First-principles data

- orthorhombic LaGaAl₂ (Ama2): DFT-r2SCAN Ga NQCC (absolute value) 7.40 MHz, highest pure quadrupole resonance frequency of gallium 3.94 MHz
- trigonal PbCdZnF₆ (P3̄1c): DFT-r2SCAN number of 3d electrons per zinc atom in filled states 10, VBM-referenced center of mass of the occupied Zn 3d partial DOS -3.43 eV, number of 2p electrons per fluorine atom in filled states 5.7, VBM-referenced center of mass of the occupied F 2p partial DOS -2.99 eV
- tetragonal ordered Ta₀.₃₇₅Nb₀.₆₂₅ (P4/mmm): DFT-r2SCAN shortest Nb–Nb distance 2.85 Å, nearest-neighbour Ta–Nb distance 2.86 Å
- Ba4LaBi3O12 (Im-3m): DFT-r2SCAN PDOS(EF) of barium 5d orbitals per eV per atom of Ba 0.002, PDOS(EF) of lanthanum 5d orbitals per eV per atom of La 0.12, PDOS(EF) of lanthanum 4f orbitals per eV per atom of La 0.064, PDOS(EF) of bismuth 6s orbitals per eV per atom of Bi 0.30, PDOS(EF) of bismuth 6p orbitals per eV per atom of Bi 0.056, PDOS(EF) of oxygen 2p orbitals per eV per atom of O 0.17
- Gd2TcGa6 (Fm-3m): DFT-r2SCAN net spin moment 0.16 μ_B/atom
- orthorhombic CaTa₂N₄ (Cmcm): DFT-r2SCAN mean net atomic charge of Ca from Bader analysis 1.49 e, mean net atomic charge of Ta from Bader analysis 2.60 e, mean net atomic charge of N from Bader analysis -1.67 e
- rhombohedral FrIBr₂ (R3̄m): r2SCAN+rVV10 elastic constant C11 25.7 GPa, elastic constant C12 9.8 GPa, elastic constant C13 3.7 GPa, elastic constant C33 41.3 GPa, elastic constant C44 5.4 GPa, elastic constant C14 2.9 GPa
- tetragonal YPtZnGe₂ (I4̄m2): DFT-r2SCAN volume-specific absorption cross-section σ_abs/V of a small sphere in H₂O (400–700 nm) 14 μm²/μm³, volume-specific absorption cross-section σ_abs/V of a small sphere in H₂O (700–1350 nm) 4.3 μm²/μm³